Crystal; Symmetry; System; Method; Result
SrLa5Ag6; -; (010) thin film, film thickness ~8 Å, {110}-oriented with respect to the parent cubic axes, Cu in place of the outermost Ag; vdW-DF-cx; density of states within about 0.2 eV of the Fermi level 1.038 states/eV per atom
Ba2NiSbO6; Fm-3m; -; TM; volume 12.9 Å³ per atom